AlNbTiN (P6̄m2), neutral interstitial Ti (Tiᵢ), 32-site supercell
functional: r²SCAN
mean density of states in a window of roughly ±0.4 eV centred on EF: 0.478 states/eV per atom

Y₄SiPTe₂ (P2/m), neutral Y vacancy (V(Y)) (next to 2 P, 1 Si and 3 Te), 32-site supercell
functional: HSE06
mean density of states in a window of roughly ±0.4 eV centred on EF: 0.132 states/eV per atom

PdCoTi₂ (P4/mmm)
functional: r2SCAN+rVV10
mean density of states in a window of roughly ±0.4 eV centred on EF: 0.949 states/eV per atom
spin polarization near the Fermi level: 15.98 %
maximum spin magnetic moment on a single atom: 1.327 μB

AlPt₆Ta (P4/mmm), substitutional Ge on the Al site (Ge(Al)), 1 in every 4 substituted
functional: r2SCAN+D3(BJ)
mean density of states in a window of roughly ±0.4 eV centred on EF: 0.342 states/eV per atom

La4O (Pm-3m), F substituting for O, 12.5% F
functional: HSE06
remark: doubtful
mean density of states in a window of roughly ±0.4 eV centred on EF: 0.873 states/eV per atom

Ir₆CrTi (P6̄m2), substitutional Ni on the Ir site (Ni(Ir)) (site 2 of 2), 1 in every 18 substituted
functional: HSEsol
mean density of states in a window of roughly ±0.4 eV centred on EF: 0.405 states/eV per atom

TaNb5Mo6 (C2/m)
functional: PBEsol
mean density of states in a window of roughly ±0.4 eV centred on EF: 0.687 states/eV per atom

TiMo3C2N2 (P-6m2)
functional: rSCAN
mean density of states in a window of roughly ±0.4 eV centred on EF: 0.509 states/eV per atom